| formula | symmetry | functional | result |
|---|---|---|---|
| rhombohedral Rb2Mg3CdF12 | R-3m, no. 166 | DFT (r2SCAN) | electron density of states mass 12 m_e; effective density of conduction states at 300 K 9.9e+20 per cm³; distance to the next conduction band of its spin 0.00 eV; hole mass 6.1 m_e; hole density of states mass 9.5 m_e; effective density of valence states at 300 K 7.4e+20 per cm³ |
| triclinic (NH4)2Mn(H2P2O7)2·2H2O | P-1, no. 2 | r²SCAN+U+rVV10 | electron density of states mass 0.32 m_e; effective density of conduction states at 300 K 4.6e+18 per cm³; distance to the next conduction band of its spin 2.25 eV; distance to the conduction bottom of the other spin 0.11 eV; hole mass 39 m_e; hole density of states mass 12 m_e |
| SrAg2GeSe2S2 | C2 | DFT (r2SCAN) | electron density of states mass 0.28 m_e; effective density of conduction states at 300 K 3.6e+18 per cm³; distance to the next conduction band 1.48 eV; hole mass 0.42 m_e; hole density of states mass 0.45 m_e; effective density of valence states at 300 K 7.5e+18 per cm³ |
| tetragonal Ba8Sb5I | I-4, no. 82 | r²SCAN+rVV10 | electron density of states mass 0.78 m_e; effective density of conduction states at 300 K 1.7e+19 per cm³; distance to the next conduction band 0.02 eV; hole mass 0.71 m_e; hole density of states mass 1.3 m_e; effective density of valence states at 300 K 3.8e+19 per cm³ |